Computed values

| crystal | space group | case | theory | remark | quadrupole coupling eQVzz/h of ⁹³Nb [MHz] |
|---|---|---|---|---|---|
| monoclinic HfO2 | P21/c | Mg on Hf's site next to Nb on Hf's site, charge -2, spin 1/2, about C1 symmetry, nucleus: Nb with 7 O at 1.92 to 2.31 Å, part of the defect and with the most spin | PBEsol on HSE06 geometries | not checked against measurements | 109 |